{"compound": "amorphous Ta₂O₅ with 4.7 OH/nm²", "system": "reaction O-H* + MoCl5 → O-MoCl4* + HCl at a full inhibitor layer of (dimethylamino)trimethylsilane (bound by SiMe3(NMe2) + H* → SiC3H9* + C2H7N; 3.9 per nm²), less one molecule per cell,, 1.27 nm² cell", "method": "HSE06-D3(BJ)//r2SCAN+rVV10", "remark": "not checked against measurements; a product has no bond to the surface, and might desorb; a surface atom is drawn up, over an unknown barrier; one patch of a glass that a learned potential made; the slab has a lower form", "ΔE, separated reactants → separated products [eV]": 0.81}
{"compound": "dissociation of adsorbed CH₂CH into C₂H₂* and H* on Si-terminated Mo₃Si(110)", "method": "optB88-vdW//rev-vdW-DF2", "remark": "not checked against measurements", "reaction energy at infinite separation of the adsorbed species [eV]": 0.43}